Simulation summary

Within r2SCAN, the Ge-N pair (Ge_C–N_C) in diamond (C) (in its lowest form at each charge) is found to have a (0/-) level relative to the valence band maximum of 3.83 eV, a pressure derivative of the (0/-1) level position above the valence-band maximum of 4 meV/GPa and a pressure dependence of the (0/-1) level depth below EC, d(EC − ET)/dP of 1 meV/GPa.
The reaction O-SiMe2Cl* + NH3 → O-SiMe2(NH2)* + HCl (co-reactant's ligand exchange; following O-H* + SiMe2Cl2 → O-SiMe2Cl* + HCl; the grafted Si is bonded to one O of the surface) on (101) surface of α-cristobalite SiO2 with 4.9 Q³ silanols per nm² (1.63 nm² cell) was studied in HSE06-D3(BJ)//r2SCAN+rVV10 with a ωB97M-V cluster correction (remark: not checked against measurements), where its adsorption energy E_ads of the reactant (negative = exothermic) equals -0.68 eV, its reaction energy from separated reactants to separated products equals 0.39 eV, its ΔE_rxn from separated reactants to products still adsorbed on the surface equals -0.05 eV and its energy required to desorb the gaseous product equals 0.44 eV.
Co diffusion along the Σ27 (115)[1-10] symmetric tilt grain boundary in fcc Cu was studied in r2SCAN (remark: this method missed its lab check), where its Ea along [1-10], with any defect formation energy included equals 1.47 eV and its Ea along [55-2], with any defect formation energy included equals 1.69 eV.
Within r2SCAN with HSE06 band edges, Ag on Hf's site in HfZrO4 (P21) (an ordered alloy) (remark: less sure for a partly filled d or f shell; the host's gap may be too narrow) is found to have a (+/0) level relative to the valence band maximum of 0.74 eV, a (+/0) level's depth below the conduction band minimum of 4.96 eV, a (0/-) level relative to the valence band maximum of 1.32 eV, a (0/-) level's depth below the conduction band minimum of 4.39 eV, a (-/2-) level relative to the valence band maximum of 2.03 eV and a (-/2-) level's depth below the conduction band minimum of 3.67 eV.
Substitutional Cu on the Ti site (Cu_Ti) in tetragonal SrTiO3 (I4/mcm, tetragonal) (net spin 1 μB at charge +2 and 0 μB at charge +1) was studied in HISS (remark: depends on the cell's size; may include a distortion of the host itself), where its mass-weighted atomic displacement between the relaxed +2 and +1 charge states equals 4.43 amu^½ Å and its maximum displacement of any atom between the q = +2 and q = +1 geometries equals 0.31 Å.
Within G0W0@ωB97X-D3(BJ)//ωB97X-D3(BJ), gaseous GaMe(dmae) (name: (2-dimethylaminoethoxo)(methyl)gallium) (remark: not checked against measurements) is found to have an EB of occupied level 7 (numbered from the HOMO, degenerate levels grouped) of 10.4 eV, an EB of occupied level 8 (numbered from the HOMO, degenerate levels grouped) of 11.6 eV, an EB of occupied level 9 (numbered from the HOMO, degenerate levels grouped) of 12.0 eV, an EB of occupied level 10 (numbered from the HOMO, degenerate levels grouped) of 13.1 eV, an EB of occupied level 11 (numbered from the HOMO, degenerate levels grouped) of 13.4 eV and an EB of occupied level 12 (numbered from the HOMO, degenerate levels grouped) of 13.4 eV.
Within HSE06 on r2SCAN geometries, GaP (F-43m, cubic) (in shear on (111) along [1-10], other stresses relaxed) (remark: on a coarse k-mesh that may miss the band edges) is found to have a band gap at the r2SCAN maximum stress of 0.00 eV.
Within rev-vdW-DF2//r2SCAN+rVV10, the reaction O(surface) + 2 HF(g) → 2 F(surface) + H2O(g) on rearranged form of fluorinated α-Al2O3(1-102), with terminal F and bridging F, after replacing 0.8 O per nm² by 2 F each (1.22 nm² cell) (remark: not checked against measurements; a rebuilt layer, which a real surface needn't reach) is found to have a mean ΔE_rxn from zero up to this coverage of -1.57 eV.
Within PBEsol, the band of the bend of OH bonded to Si (5 modes per cell) at the reacting site after the step O-H* + MoO2Cl2 → O-MoO2Cl* + HCl on 4H-SiC(0001), with one OH on each top Si atom (1.0 nm² cell) (remark: an idealized termination; the product may have lower forms) is found to have an ω_harm (intensity-weighted mean) of 973 cm⁻¹.
Within r2SCAN, Cl diffusion along the Mo Σ13(431)[-111] symmetric tilt GB (bcc) (remark: this method missed its lab check) is found to have an Em of the substitutional Cl–Mo vacancy pair along [-111] of 1.90 eV, an Em of the substitutional Cl–Mo vacancy pair along [2-57] of 2.16 eV, an energy barrier for Cl interstitial or interstitialcy migration along [-111] of 0.80 eV and an energy barrier for Cl interstitial or interstitialcy migration along [2-57] of 2.51 eV.
Within r2SCAN, B trapped at a vacancy of N in Nb4N3 (I4/mmm) (the lowest of the inequivalent N sites, B next to 6 Nb) is found to have an energy quantum of the softest of the three localised boron vibrations with the host held fixed of 81 meV, a second-lowest of the three local vibrational mode energies of B (host atoms fixed) of 81 meV and a ħω_max of the three B modes (fixed host) of 91 meV.
the third transition state in the aqueous cleavage of the Si-O bond of SiF3-OAl(OH)3⁻ (a cluster model of a silicate of Al) by water (helped by H3PO4) (3 further explicit waters, etchant at 1 mol/L, associative path; at this point: Si-O forms) was studied in B3LYP-D4/C-PCM, where its length of the Si–O bond to the leaving group equals 1.773 Å, its magnitude of the unstable-mode frequency equals 77 cm⁻¹, its incipient Si–O bond length equals 2.936 Å and its entering group–reaction centre–leaving group angle equals 85 degrees.
A freestanding 1.27 nm (110) film of TiAl (P4/mmm, tetragonal) (indices of the four-atom cell, 9 atomic layers, both faces Al-terminated, 300 K, current along [1-10]) was studied in RPBE on rescaled r2SCAN geometries (remark: not checked against measurements; a lower magnetic state may have been missed), where its width-normalized ballistic conductance equals 10.5 G₀/nm, its Sharvin conductance per unit area equals 0.637 ×10¹⁵ S/m², its Sharvin conductance per unit area relative to the bulk value equals 0.757 and its bulk-normalized conductivity (CRTA, same τ as bulk) equals 0.636.
The reaction Si-Si + HCl → Si-Cl + H-Si of one molecule with one Si-Si bond in Si44O66 model of amorphous SiOₓ with x = 1.5 (at one 2.37 Å bond picked as typical, with the attacked Si bonded to 3 O and 1 Si, and the leaving Si to 2 O and 2 Si at angles of 99°, 109° and 117° to the bond) was studied in r2SCAN+rVV10 (remark: the glass is a bond-switching model; other bonds change too), where its ZPE(TS) − ZPE(free gas) − ZPE(empty glass) equals 0.01 eV.
tetragonal (P4mm) BaTiO3(001) sandwiched between IrO2-terminated SrIrO3(001) electrodes under short-circuit conditions (17 cation planes thick, ending in BaO, cubic perovskite SrIrO3 strained to fit the film, abrupt single-domain model) was studied in self-consistent HSE06 on r2SCAN+rVV10 geometries (remark: not checked against measurements; a band edge is near the Fermi level in r2SCAN+rVV10, so carriers may spill into the film; a hybrid is unreliable in the metal), where its out-of-plane electric field in the film (negative when opposite to the polarization) equals -2.3 MV/cm.
an AlCl3 adsorbate on Al-terminated Al3Ta(110) bearing 5.7 I atoms nm⁻² (1.4 nm² cell) was studied in optB88-vdW//rev-vdW-DF2 (remark: the same calculation in rev-vdW-DF2 missed its lab check on clean surfaces; it binds differently on the clean surface), where its shift in adsorption energy vs. the clean surface (positive if weaker) equals 1.06 eV.